compound; space group; case; theory; remark; result
Si–N bond rupture upon H3PO4 attack on the silicon nitride model compound Si(OH)3-NHSiH3 in aqueous media; -; no further explicit waters, etchant at 1 mol/L, associative path; r2SCAN-D4/SMD//B3LYP-D4; this method missed its lab check; "Gibbs energy of the reactant complex relative to the separated reactants (25 °C) 9.4 kJ/mol; Gibbs energy of the first transition state relative to the separated reactants (Si-O forms, 25 °C) 24.5 kJ/mol; Gibbs energy of the intermediate relative to the separated reactants (adduct, 25 °C) -8.4 kJ/mol; Gibbs energy of the second transition state relative to the separated reactants (Si-N breaks, 25 °C) 2.7 kJ/mol; Gibbs energy of the product complex relative to the separated reactants (25 °C) -52.1 kJ/mol"
monoclinic Ga2O3; -; Mg replacing Ga paired with Be replacing Ga (Mg(Ga)–Be(Ga)), in its lowest form at each charge; DD-r2SCAN; not checked against measurements; "transition level above valence band (0/-1) 1.81 eV; pressure coefficient of the transition level's height above the valence band (0/-1) -17 meV/GPa; pressure coefficient of the transition level's depth below the conduction band (0/-1) 62 meV/GPa"
the reaction HCHO* → HCO* + H* on Al-terminated NiAl(100); -; -; harmonic transition-state theory on optB88-vdW//rev-vdW-DF2; the same calculation in rev-vdW-DF2 missed its lab check on barriers; "log10 of the forward rate constant in s⁻¹ (200 °C) 6.1; log10 of the forward rate constant in s⁻¹ (300 °C) 7.4; log10 of the forward rate constant in s⁻¹ (400 °C) 8.3; log10 of the backward rate constant in s⁻¹ (300 °C, per site at unit coverages) 3.1; log10 of the reaction probability per collision from the gas (300 °C) 0.0"
an O vacancy near the interface of amorphous HfO2 on monolayer MoS2; -; 6.1 Å into the amorphous HfO2 from interface 1, total charge +2, reaction: H in the O vacancy + H on a nearby anion → the vacancy + H2; r2SCAN+rVV10 + harmonic transition-state theory; "one path at one site in one model; the reactants have a lower arrangement; only H's modes are counted; no tunnelling; not checked against measurements"; "kinetic isotope effect on the forward rate, hydrogen over deuterium (at 125 °C) 2.1; kinetic isotope effect on the forward rate, hydrogen over deuterium (at 400 °C) 1.7"
reaction Ni(EtCp)2(g) + 28 N2O(g) → Ni(s) + 14 CO2(g) + 9 H2(g) + 28 N2(g); -; -; rev-vdW-DF2; this method missed its lab check, putting depositions too far uphill; "electronic reaction energy -63.01 eV; reaction free energy with each gas at 1 bar (200 °C) -80.35 eV; reaction free energy with each gas at 1 bar (300 °C) -83.37 eV; reaction free energy with each gas at 1 bar (400 °C) -86.47 eV"
rutile GeO2; P42/mnm; Ir on Ge's site, charge 0, spin 1/2, about D2h symmetry, nucleus: Ge with 6 O at 1.86 to 1.92 Å, 2.92 Å from the atom with the most spin, mean of 2 alike; r2SCAN on HSE06 geometries; -; "quadrupole coupling eQVzz/h of ⁷³Ge -21.5 MHz; net spin on the atom (in its Voronoi cell) -0.001 electrons"
the product complex of the gas-phase ligand exchange Cu(dmap)2 + AlH(CH3)2 → CuH(dmap) + Al(dmap)(CH3)2; -; "doublet; dmap: 1-dimethylamino-2-propoxide"; ωB97X-D3(BJ); -; "Al-O distance (bond that the reaction forms) 1.85 Å; Al-O Mayer bond order (bond that the reaction forms) 0.85"
Si(111) slab whose topmost Si atoms each carry one H; -; reaction Si-H* + Ti(NMe2)4 → Si-Ti(NMe2)3* + HNMe2 (ligand exchange on a hydrogen-ended surface), 1.15 nm² cell; RPBE//r2SCAN+rVV10; not checked against measurements; "adsorption energy before reaction (negative if bound) 0.55 eV; reaction energy (from the separated reactants to the separated products) 0.87 eV"
amorphous In-Ga-Zn oxide (In:Ga:Zn = 3:2:1); -; O atom (bonded to 4 In at 2.10 to 2.33 Å), defect-free, quenched sample 6; LAK on r2SCAN geometries; "such values missed their lab check; a learned potential made the glass; the sign means little, as η is near 1"; quadrupole coupling C_Q of ¹⁷O -1.87 MHz
(100)-oriented NTi2 surface; P42/mnm; anti-rutile-type structure, 19.7 Å slab, relaxed in the 1×1 cell, cut between atomic planes 0.46 Å apart, with Ti outermost on both sides, for the Ti atom 2.36 Å below the outermost atom; r2SCAN meta-GGA; r2SCAN probably overstates the clean faces' magnetism; "outward displacement from the bulk site -0.09 Å; lateral displacement from the bulk site 0.12 Å; Bader charge 0.93 e; shortest Ti-N distance 2.078 Å; atomic magnetic moment 0.13 μB"
O vacancy with added N near the interface of HfO2/SiO2 on Si0.75Ge0.25(001) strained to Si; -; 0.1 Å into the amorphous SiO2 from interface 1, the upper (001) face of Si0.75Ge0.25 against SiO2; TASK; "one site in one model; one charge is only metastable; the same calculation in HSE06 missed its lab check"; transition level above valence band of Si0.75Ge0.25 (+1/0) -0.97 eV
amorphous InGaZnO_x (In/Ga/Zn molar ratio 2/3/1); -; "O atom (bonded to 1 In and 2 Ga; 3.45 Å from the defect) at an O vacancy (charge 0; the missing O was bonded to 3 In; nearest metals In at 1.4 Å, In at 2.1 Å, In at 2.2 Å, Ga at 3.1 Å and Zn at 3.3 Å)"; r2SCAN meta-GGA; "not checked against measurements; a learned potential made the glass; with the core hole its sign may differ"; "initial-state O 1s binding-energy shift (relative to its element's mean in the defect-free film) -0.42 eV; initial-state O 1s binding-energy shift (relative to the same atom without the defect) 0.02 eV"